Simulation summary

Compound; Symmetry; Case; Method; Remark; Result
tetragonal Ir4Sc5Mg; P4/mmm; (110)-oriented surface, t_film = 6.6 Å; HISS; -; N(E) within ~0.2 eV of E_F 0.486 states/eV per atom
LaPdNiSb2; P4/nmm; (100) surface, 9.1 Å film; DFT (r2SCAN); -; N(E) within ~0.2 eV of E_F 0.550 states/eV per atom
rhombohedral GaRu3Sc4; R-3m; -; DFT (PBEsol); -; "N(E) within ~0.2 eV of E_F 0.474 states/eV per atom; G_H 52.28 GPa; Hill-averaged Young's modulus 139.4 GPa; second-order elastic constant C11 206.6 GPa; second-order elastic constant C12 113.7 GPa; second-order elastic constant C13 96.94 GPa"
tetragonal SnPtRhSc; I-4m2; (100)-oriented surface, t_film = 8.4 Å; r²SCAN+D3(BJ); -; N(E) within ~0.2 eV of E_F 0.606 states/eV per atom
hexagonal AlHf2B6; P6/mmm; (10-10)-oriented surface, t_film = 18.5 Å; DFT (r2SCAN); -; N(E) within ~0.2 eV of E_F 0.233 states/eV per atom
Ti6RhCu; I4/mmm; (100) surface, 8.5 Å film; hybrid DFT (HSE06); -; N(E) within ~0.2 eV of E_F 0.783 states/eV per atom
hexagonal Zn2Sc; P6/mmm; (11-20)-oriented surface, t_film = 6.4 Å; DFT (LDA); -; N(E) within ~0.2 eV of E_F 1.276 states/eV per atom
V5Cr4; I4/mmm; -; DFT (PBEsol); -; N(E) within ~0.2 eV of E_F 0.955 states/eV per atom
cubic Rh2MgSi; Fm-3m; (110)-oriented surface, t_film = 6.3 Å; DFT (PBEsol); -; N(E) within ~0.2 eV of E_F 0.499 states/eV per atom
W6Mo; Fmmm; (001) surface, 15.6 Å film; AM05; -; N(E) within ~0.2 eV of E_F 0.652 states/eV per atom
CoPt2Al4; R-3m; (0001) surface, 13.5 Å film; DFT (r2SCAN); -; N(E) within ~0.2 eV of E_F 0.147 states/eV per atom
orthorhombic AlAg4Au; Cmmm; (010)-oriented surface, t_film = 12.5 Å; DFT (PBEsol); -; N(E) within ~0.2 eV of E_F 0.303 states/eV per atom
trigonal Sn2NbS6; P-31m; -; rVV10; -; "N(E) within ~0.2 eV of E_F 0.263 states/eV per atom; G_H 19.64 GPa; Hill-averaged Young's modulus 49.92 GPa; second-order elastic constant C11 111.2 GPa; second-order elastic constant C12 36.26 GPa; second-order elastic constant C13 15.62 GPa"
Pt4CuSn; C2/m; (100) surface, 6.6 Å film; BEEF-vdW; -; N(E) within ~0.2 eV of E_F 0.705 states/eV per atom
Ti3Ge2; P4/mbm; -; MS0; -; N(E) within ~0.2 eV of E_F 0.801 states/eV per atom
PdAu4Ag3; I4/mmm; (100) surface, 10.1 Å film; hybrid DFT (HSE06); -; N(E) within ~0.2 eV of E_F 0.196 states/eV per atom
Cu4Zn4Al; I4/mmm; (110) surface, 11.0 Å film; hybrid DFT (HSE06); doubtful; N(E) within ~0.2 eV of E_F 0.206 states/eV per atom
tetragonal Co3W; I4/mmm; (100)-oriented surface, t_film = 7.1 Å; DFT (r2SCAN); doubtful; "N(E) within ~0.2 eV of E_F 0.664 states/eV per atom; spin polarisation in the vicinity of the Fermi level -30.55 %; highest spin magnetic moment among all atomic sites 1.939 Bohr magnetons"
tetragonal Cu2Nb; I4/mmm; -; vdW-DF3-opt2; -; "N(E) within ~0.2 eV of E_F 0.724 states/eV per atom; average Fermi velocity 5.650 10⁵ m/s"
Al3Rh2Ti; -; slab cut parallel to the (110) plane, roughly 8 angstroms thick, using the ordered phase's crystallographic axes; DFT (r2SCAN); -; N(E) within ~0.2 eV of E_F 0.608 states/eV per atom
Rh2Ge; -; slab cut parallel to the (100) plane, roughly 11 Å in thickness, outermost Rh sites occupied by Ir; optB86b-vdW; -; N(E) within ~0.2 eV of E_F 0.893 states/eV per atom
tetragonal Al2Cu2Ca; P4/nmm; -; DFT (LDA); doubtful; N(E) within ~0.2 eV of E_F 0.448 states/eV per atom
Ti5Ru4Zn; P4/mmm; (101) surface, 9.0 Å film; hybrid DFT (HSE06); -; N(E) within ~0.2 eV of E_F 0.303 states/eV per atom
orthorhombic VTiO4; C222_1; (110)-oriented surface, t_film = 9.2 Å; DFT (PBEsol); -; "N(E) within ~0.2 eV of E_F 0.329 states/eV per atom; spin polarisation in the vicinity of the Fermi level 77.09 %; highest spin magnetic moment among all atomic sites 1.088 Bohr magnetons"
tetragonal GaCuSrN; P4/nmm; (100)-oriented surface, t_film = 7.5 Å; rev-vdW-DF2; doubtful; N(E) within ~0.2 eV of E_F 0.265 states/eV per atom
hexagonal GaZnTa4C2; P-6m2; (11-20)-oriented surface, t_film = 4.6 Å; r²SCAN+SOC; doubtful; N(E) within ~0.2 eV of E_F 0.494 states/eV per atom
Ag; -; (311)-oriented surface, t_film = 12.2 Å; hybrid DFT (HSE06); -; N(E) within ~0.2 eV of E_F 0.216 states/eV per atom
TaVB4; P6/mmm; -; HSE12s; -; N(E) within ~0.2 eV of E_F 0.303 states/eV per atom
tetragonal YB2C2; I4/mcm; -; optB86b-vdW; -; N(E) within ~0.2 eV of E_F 0.171 states/eV per atom
BaCu2P2; I4/mmm; -; DFT (PBEsol); -; "N(E) within ~0.2 eV of E_F 0.487 states/eV per atom; G_H 40.38 GPa; Hill-averaged Young's modulus 102.8 GPa; second-order elastic constant C11 160.3 GPa; second-order elastic constant C12 27.71 GPa; second-order elastic constant C13 60.41 GPa"
cubic CoRuY2; Fm-3m; -; hybrid DFT (HSE06); -; "N(E) within ~0.2 eV of E_F 0.388 states/eV per atom; average Fermi velocity 8.123 10⁵ m/s"
Ga2PdSc3; -; slab cut parallel to the (101) plane, roughly 9 Å in thickness, a {310} face of the cubic parent, outermost gallium substituted with lead; vdW-DF-cx; -; N(E) within ~0.2 eV of E_F 0.720 states/eV per atom